Simulation summary

Formula	Symmetry	Case	Functional	Remark	Result
Mo-Fe compound Mo₂Fe	Fmmm	(001) surface plane, 12.9 Å thick	PBE	-	electron spin polarization in an energy window around E_F 4.75 %
ordered In₀.₅Al₀.₅P	P4̄m2	Ge replacing Al, 1 of 8 replaced	PBEsol	doubtful	total spin moment per cell 0.206 μ_B; largest on-site spin moment 0.030 μ_B
LaYGeI₂	R3m	isolated sheet, 1L	HSE06	doubtful	electron affinity (EA) 4.18 eV
(110) ordered Mg₀.₇₅Zn₀.₂₅S surface	P4/mmm	10.2 Å thick	LDA	-	surface energy 0.52 J m-2
cobalt nickel titanium oxide CoNiTi₂O₆	R3	-	r2SCAN	not the ground state	largest on-site spin moment 2.486 μ_B
RhCoAl2	P4/mmm	-	PBEsol	-	K_0 202 GPa
Zr-Pt-Ni-Sn compound Zr₂PtNiSn₂	R3m	neutral antisite Ni on the Sn sublattice (10-fold site), 24-atom supercell, referenced to the pure elements	PBE	doubtful: it includes the strain energy of another functional's geometry	formation energy E_f 3.16 eV
Ni-Cu compound NiCu₂	-	(111)-oriented film, about 13 Å thick, with vanadium in place of the outermost copper	RPBE	-	magnetic moment 0.38 Bohr magnetons per atom
niobium molybdenum tungsten selenide NbMo₂WSe₈	Pmm2	-	r2SCAN+D3(BJ)	-	mean atomic volume 20.8 A^3/atom
Sc4Y2O9	R3	neutral Sc-on-Y antisite (7-fold site), 60-atom cell, from the pure elements	MACE-MPA-0 (machine-learned potential)	-	formation energy E_f 0.23 eV
ZrTiN2	R-3m	(11-20) surface, 6.3 Å film	optB88-vdW	doubtful	average DOS within approximately ±0.2 eV of the Fermi level 0.538 states/eV per atom
ordered Ge₁.₅Si₁.₅N₄	P6̄	neutral antisite Si on the N sublattice (next to 2 Ge and 1 Si), 28-atom supercell, referenced to the pure elements	MACE-MPA-0 (machine-learned potential)	-	formation energy E_f 5.10 eV